DFT results

Crystal & Symmetry & System & Functional & Remark & Residual resistivity in the dilute limit [μΩ cm per at.%] \\
\hline
Nb & Im-3m & Co on Nb's site & r2SCAN + defect scattering theory & it's magnetic in only some functionals & 2.88 \\
Au (gold) & #225 & substitutional Cu dopant & r2SCAN + defect scattering theory & spin-orbit coupling would change it & 0.276 \\